| compound | space group | system | functional | remark | result |
|---|---|---|---|---|---|
| amorphous Ga-Zn oxide (Ga:Zn = 5:1) | - | O atom (neighbours Ga at 1.87 Å (which has 4 O), Ga at 1.88 Å (4 O), Ga at 1.91 Å (3 O); 2.73 Å from the defect) at interstitial H (charge -1; as H on metal; nearest metals Ga at 1.6 Å, Zn at 2.2 Å, Zn at 2.8 Å, Ga at 2.9 Å and Ga at 3.0 Å) | HSE06 on r2SCAN geometries | such values missed their lab check; a learned potential made the glass; usually not the lowest form at this charge | quadrupole coupling C_Q of ¹⁷O 6.27 MHz; field-gradient asymmetry η 0.34 |
| amorphous indium gallium zinc oxide with an atomic ratio of In:Ga:Zn = 1:4:1 | - | O atom (bonded to 3 Ga at 1.84 to 1.91 Å), defect-free, melt-quenched sample 5 | r²SCAN | such values missed their lab check; a learned potential made the glass | quadrupole coupling C_Q of ¹⁷O 6.11 MHz; field-gradient asymmetry η 0.23 |
| a-Al₂O₃/β-Ga₂O₃(-201) | - | Al atom (bonded to 5 O at 1.76 to 2.04 Å; 3.2 Å from the defect's centre; 3.8 Å into the amorphous Al2O3 from the interface) at an O vacancy (charge +2; 1.9 Å into the amorphous Al2O3 from the interface) in a stack | HSE06 ΔSCF | atoms' shifts narrowly missed their lab check; one small model of the interface; the glass has partly ordered; the frozen core made Al's shifts 12% off in test molecules | core-level Al 2p binding-energy shift (relative to the same atom without the defect) 1.49 eV |
| surface reaction Ni(CH₂CHCH₂)₂* → Ni(CH₂CHCH₂)(CH₂CCH₂)* + H* on nickel-terminated δ-Ni₂Si(100) (axes b < a < c) precovered with 4.8 iodine atoms/nm² | - | A = 1.05 nm² | r2SCAN+rVV10//rev-vdW-DF2 | the same calculation in rev-vdW-DF2 missed its lab check on clean surfaces' barriers; the barrier may be too high, as the path starts above the reactants' lowest state; the layer rearranges into a higher form than its reference, and a lower one may exist; it binds differently on the clean surface | energy of the transition state less that on the clean surface, both relative to the gas 2.66 eV |
| cubic diamond (C) | - | Si_{C}-V_{C} complex, spin state with total moment 1 μB for defect charge +1 and 2 μB for defect charge 0 | HISS | such barriers missed their lab check, and real ones can be far lower | classical capture barrier from the configuration-coordinate curves (hole capture at charge 0) 0.01 eV; Marcus capture barrier (hole capture at charge 0) 0.01 eV |
| cubic ZnS | F-43m | (112) antiphase boundary, with a lateral rigid-body shift off the ideal structure, averaged over both inequivalent boundaries | r²SCAN | - | expansion normal to the fault 0.237 Å |
| amorphous indium gallium zinc oxide with an atomic ratio of In:Ga:Zn = 5:1:6 | - | Ga atom (neighbours O at 1.83, 1.86 and 1.88 Å; H at 1.57 Å; nearest metal In at 3.05 Å; 1.57 Å from the defect) at an O vacancy with one H 3.2 Å away (charge -1; as H on metal; the missing O was bonded to 1 In, 1 Ga and 1 Zn; the metals nearest to the vacant site are In at 1.7 Å, In at 2.0 Å, In at 2.3 Å, Zn at 2.3 Å and Zn at 3.7 Å) | HSE06 ΔSCF on r2SCAN geometries | not checked against measurements; a learned potential made the glass; the structure isn't a minimum in HSE06; metals trap two of the electrons, and in HSE06 such forms are almost never as stable as charge +1; without the cell's charged background, about 0.2 eV higher per unit of positive charge | core-level Ga 2p binding-energy shift (relative to its element's mean in the defect-free film) -0.01 eV |
| asymmetric 33.6° grain boundary (-2 -13 5)/(-3 -3 2) (Σ33) in L12 Zr3Al | - | - | r²SCAN | a lower structure may exist; may depend on the cell's size | radius of the largest interstitial hole, to the nearest nucleus 2.48 Å |
| TS for the homogeneous vapor-phase exchange of ligands that converts MoF₆ and In(CH₃)₃ into Mo(CH₃)F₅ and In(CH₃)₂F | - | on the singlet potential energy surface | ωB97X-V | - | In-F distance (forming bond) 2.35 Å; In-F Mayer bond order (forming bond) 0.11 |
| amorphous indium gallium zinc oxide with an atomic ratio of In:Ga:Zn = 3:1:2 | - | O atom (bonded to 2 In and 2 Zn; 2.92 Å from the defect) at an O vacancy holding one H (charge -1; as H on metal; the missing O was bonded to 3 In; nearest metals In at 1.9 Å, In at 2.2 Å, In at 2.2 Å, Zn at 3.5 Å and Zn at 3.5 Å) | r²SCAN | such values missed their lab check; a learned potential made the glass; it may ionize in a larger cell; metals trap two of the electrons, and in HSE06 such forms are almost never as stable as charge +1; includes a lasting rearrangement of the glass; the sign means little, as η is near 1 | quadrupole coupling C_Q of ¹⁷O 2.33 MHz; field-gradient asymmetry η 0.91 |
| decomposition of surface-bound RhCl(PF₃)₂ to surface-bound Rh(PF₃)₂ and Cl on Rh(211) with 7.9 coadsorbed CH₃ per nm² | - | A = 1.78 nm² | harmonic transition-state theory on optB88-vdW//rev-vdW-DF2 | the same calculation in rev-vdW-DF2 missed its lab check on clean surfaces' barriers; the layer rearranges into a higher form than its reference, and a lower one may exist; a pose with a barely broken bond is lower; an adsorbed state may be short-lived; the barrier may be too high, as the path starts above the reactants' lowest state; the saddle has no imaginary mode on a rigid slab; the search may have missed a lower arrangement of the layer; may be too fast, as any rise to the separated fragments isn't counted | log10 of the forward rate constant in s⁻¹ (200 °C) 6.7; log10 of the forward rate constant in s⁻¹ (300 °C) 7.7; log10 of the forward rate constant in s⁻¹ (400 °C) 8.4 |
| vertically stacked bilayer of HfSSe over HfS₂ (HfSSe ordered Se-Hf-S from below) in AbC BcA stacking | - | bottom-up stacking notation, uppercase anions, strained into a commensurate 1×1 cell | LDA | not checked against measurements | calculated band gap 0.3 eV |
| O-deficient Sr-doped monoclinic Hf₀.₅Zr₀.₅O₂ (P21/c), 3.12% of cations replaced by Sr, 1.56% of O sites vacant to balance the dopant and 1.56% more vacant and uncompensated | - | zero stress, one Zr₁₆Hf₁₅SrO₆₂ special quasirandom structure (SQS) | r2SCAN+rVV10 | not checked against measurements | mean static permittivity (at fixed strain) 18.7; mean optical permittivity 4.90; lowest principal static permittivity (at fixed strain) 15.3; middle principal static permittivity (at fixed strain) 19.7; highest principal static permittivity (at fixed strain) 21.1 |
| cubic ZnTe | - | In_{Zn}, 1E20 defects/cc, defect charge +1, free-carrier scattering off | r2SCAN + T-matrix and Boltzmann transport | this method missed its lab check on dopants that give free carriers; the defect's scattering is probably a little low; the change in the bonds probably reaches beyond the atoms calculated | mean phonon-defect scattering rate from the force-constant change alone (0.5 THz) 0.014 ns⁻¹; mean phonon-defect scattering rate from the force-constant change alone (1 THz) 0.39 ns⁻¹; mean phonon-defect scattering rate from the force-constant change alone (1.5 THz) 6.8 ns⁻¹; mean phonon-defect scattering rate from the force-constant change alone (2 THz) 8.0 ns⁻¹ |
| gas-phase ion-pair formation e⁻ + SiMe3(StBu) → SiMe2(StBu)⁺ + CH3⁻ + e⁻ | - | - | CCSD(T)//ωB97X-D3(BJ) | not checked against measurements | thermochemical threshold energy at 0 K 9.64 eV |
| pristine copper (111) surface | - | one impact of a neutral 50 eV Ar atom, incidence angle 30° from the surface normal, impact parameters 0.53 and 1.92 Å to two top-layer Cu atoms, slab at 0 K, depth measured from the topmost host atom, positive inward | r2SCAN molecular dynamics | one trajectory, not a mean | kinetic energy of the projectile (at 25.3 fs) 11.87 eV; kinetic energy of the projectile (at 30.3 fs) 8.31 eV; kinetic energy of the projectile (at 52.9 fs) 6.97 eV; kinetic energy of the projectile (at 74.1 fs) 8.05 eV; kinetic energy of the projectile (at 84.5 fs) 8.15 eV; kinetic energy of the projectile (at 105.2 fs) 8.17 eV |
| amorphous indium gallium zinc oxide with an atomic ratio of In:Ga:Zn = 3:2:1 | - | O atom (bonded to 2 In and 1 Ga; 3.38 Å from the defect) at interstitial H (charge -1; as H on metal; nearest metals In at 1.8 Å, In at 2.2 Å, Ga at 3.0 Å, Zn at 3.6 Å and In at 3.7 Å) | r²SCAN | not checked against measurements; a learned potential made the glass; usually not the lowest form at this charge; includes a lasting rearrangement of the glass; without the cell's charged background, about 0.2 eV higher per unit of positive charge; with the core hole its sign may differ | initial-state O 1s binding-energy shift (relative to its element's mean in the defect-free film) 0.04 eV; initial-state O 1s binding-energy shift (relative to the same atom without the defect) -0.04 eV |
| interfacial N dangling bond backed by three Ga, with F added, in HfO₂/GaN(0001) | - | distance from interface 2 1.2 Å, within GaN, (000-1) N-face in contact with HfO₂ | TASK | one site in one model; shallow levels aren't counted; a lower structure may be missing; the passivant doesn't stay bonded at the defect; the defect moves or rebonds away from this site; its depth differs with its charge | stable charge with the Fermi level at the VBM of GaN -1 e; stable charge with the Fermi level at the CBM of GaN -2 e |
| OH⁻-induced cleavage of the Si-C bond of SiF₃-CH₂OH in water (cluster model of an as-deposited or plasma-treated low-k film) | - | associative attack at 1 molar etchant, with 3 more water molecules included explicitly | LC-ωPBE-D3(BJ)/SMD//B3LYP-D4 | this method missed its lab check | Gibbs energy barrier at 25 °C (largest rise from the reactants or any minimum reached first) 138.4 kJ/mol; log10 of the Eyring rate per bond in s⁻¹ (25 °C, 1 mol/L of etchant) -11.4 |
| gaseous MoCl(CO)5 | - | name: pentacarbonylchloromolybdenum | G0W0@ωB97X-D3(BJ)//ωB97X-D3(BJ) | not checked against measurements | binding energy of occupied level 7 (counted from the highest, with levels of like energy grouped) 11.0 eV; binding energy of occupied level 8 (counted from the highest, with levels of like energy grouped) 11.3 eV; binding energy of occupied level 9 (counted from the highest, with levels of like energy grouped) 14.4 eV; binding energy of occupied level 10 (counted from the highest, with levels of like energy grouped) 14.7 eV; binding energy of occupied level 11 (counted from the highest, with levels of like energy grouped) 15.5 eV; binding energy of occupied level 12 (counted from the highest, with levels of like energy grouped) 16.2 eV |
| hexagonal InN | P6₃mc | B4 structure, fully relaxed (pure) shear in the (0001)[2-1-10] system | r²SCAN | this method missed its lab check | ideal shear strength (first peak of the true stress) 9.05 GPa; ratio of the ideal strength to the shear modulus 0.178 |
| amorphous In-Ga-Zn oxide (In:Ga:Zn = 2:1:3) | - | In atom (bonded to 5 O; 3.76 Å from the defect) at interstitial H (charge -1; as H on metal; nearest metals Zn at 1.5 Å, Zn at 1.8 Å, Zn at 1.9 Å, Zn at 2.9 Å and Zn at 3.4 Å) | r²SCAN | not checked against measurements; a learned potential made the glass; usually not the lowest form at this charge; includes a lasting rearrangement of the glass; without the cell's charged background, about 0.2 eV higher per unit of positive charge; with the core hole its sign may differ | initial-state In 1s binding-energy shift (relative to its element's mean in the defect-free film) -0.22 eV; initial-state In 1s binding-energy shift (relative to the same atom without the defect) -0.12 eV |
| hexagonal BN | - | N_{B}-O_{N} complex, at the measured lattice, charge 0, spin 1/2, about Cs symmetry, nucleus: B with 3 N at 1.44 to 1.45 Å, 3.25 Å from the atom with the most spin | HSE | - | quadrupole coupling eQVzz/h of ¹¹B 3.72 MHz; field-gradient asymmetry η 0.03; net spin on the atom (in its Voronoi cell) 0.001 electrons; net p spin on the atom (in its PAW sphere) 0.001 electrons |
| one Co atom coadsorbed with 0.25 monolayer of S on Pt(111) | - | - | r2SCAN+rVV10 | the added element's arrangement is assumed | distance to the nearest S atom (at its lowest site) 2.27 Å; height above the clean surface's outermost atom (at its lowest site) 0.28 Å; Bader charge (at its lowest site) 0.67 e; magnitude of its Hirshfeld spin moment (at its lowest site) 2.18 μB |
| anatase TiO₂ | - | As_{O}, using elemental reference phases for the atomic chemical potentials | r2SCAN with HSE06 band edges | an unsure finite-size correction; not checked against measurements | formation energy with Fermi level in mid gap -0.06 eV |
| gallium zinc oxide (amorphous, 1 Ga per 1 Zn) | - | O atom (bonded to 2 Ga and 1 Zn; 2.80 Å from the defect) at interstitial H (charge -1; as H on metal; nearest metals Zn at 1.6 Å, Zn at 1.6 Å, Ga at 2.7 Å, Ga at 3.0 Å and Ga at 3.4 Å) | HSE06 on r2SCAN geometries | such values missed their lab check; a learned potential made the glass; usually not the lowest form at this charge; includes a lasting rearrangement of the glass | quadrupole coupling C_Q of ¹⁷O 6.33 MHz |
| trigonal Ni₂Al₃ | P-3m1 | Na diffusion by exchange with a vacancy, substitutional on the Al site, paired with V_Al | PBEsol on r2SCAN geometries | not checked against measurements; the host rearranges differently round the pair and the lone vacancy | solute-vacancy binding energy (positive if they attract) 1.42 eV |
| InAlP2 (P-4m2) with Sn on 6.25% of the In sites (6.8×10²⁰ cm⁻³) | - | ordered alloy, periodic array of neutral dopants, at the undoped r2SCAN lattice, no spin-orbit coupling | HSE06 on r2SCAN geometries | not checked against measurements; unreliable, as the coarse k-mesh may polarize the carriers falsely; its carriers are neither clearly free nor bound | magnetic moment per dopant 0.99 μB; magnetic moment on Sn 0.16 μB; magnetic moment on Sn's neighbors 0.27 μB |
| amorphous In-Ga-Zn oxide (In:Ga:Zn = 1:1:4) | - | O atom (bonded to 1 In and 3 Zn at 1.98 to 2.12 Å), defect-free, quenched sample 5 | HSE06 on r2SCAN geometries | such values missed their lab check; a learned potential made the glass | quadrupole coupling C_Q of ¹⁷O -2.19 MHz |
| amorphous indium gallium zinc oxide with an atomic ratio of In:Ga:Zn = 1:1:2 | - | O atom (bonded to 2 Ga and 1 Zn; 3.40 Å from the defect) at an O vacancy holding one H (charge +1; as H on metal; the missing O was bonded to 1 Ga and 2 Zn; nearest metals Ga at 1.9 Å, Zn at 1.9 Å, Zn at 2.5 Å, Ga at 3.3 Å and Zn at 3.4 Å) | r²SCAN | not checked against measurements; a learned potential made the glass; without the cell's charged background, about 0.2 eV higher per unit of positive charge; with the core hole its sign may differ | initial-state O 1s binding-energy shift (relative to its element's mean in the defect-free film) 0.89 eV; initial-state O 1s binding-energy shift (relative to the same atom without the defect) 0.56 eV |
| ZrN (100) surface, bare before adsorption, with 14.3 × 10¹⁴ Cl atoms/cm² adsorbed | - | reaction 1/2 Cl2(g) → Cl(surface), cell area 0.84 nm² | RPBE//r2SCAN+rVV10 | not checked against measurements; a rebuilt layer, which a real surface needn't reach; its electronic state is in doubt; the slab may be too thin; this coverage is unstable against its neighbours, or a lower structure was missed | mean reaction energy (from zero up to this coverage) -1.89 eV; mean reaction energy (from 9.5 per nm² up to this coverage) -1.34 eV |
| amorphous-phase CaMgSi₂O₆ | - | one N2 molecule, at one cell's bottleneck, in a ring of 1 Ca, 1 Mg, 4 Si and 6 O atoms, centred 1.71 Å from the nearest atom of the undisturbed glass, closest contact N to Ca 2.47 Å | r2SCAN+rVV10 | not checked against measurements; a learned potential made the glass; bonds of the glass change | barrier to permeation (highest point of the easiest path through the glass, relative to the free gas) 1.92 eV; barrier to diffusion (highest point of the easiest path through the glass, relative to the lowest site) 1.43 eV; zero-point correction to the barrier to permeation 0.06 eV |